Crystal; Space group; Method; Result
W2HgAs; No. 129; r2SCAN+rVV10; volume per atom 19 Å3/atom
InTa3O9; No. 5; HSE; "calculated min. direct gap 4.56 eV; calculated band gap including spin-orbit coupling 4.48 eV; density 8.47 g/cm³; E_compound − E_competing phases 48 meV/atom"